DFT results

| crystal | symmetry | method | remark | energy of mixing from GeN2 and GeP2 in the Pa-3 structure [meV/atom] |
|---|---|---|---|---|
| Ge₂P₃N | No. 4 | SCAN+rVV10 | doubtful: it includes the strain energy of another functional's geometry | 81.42 |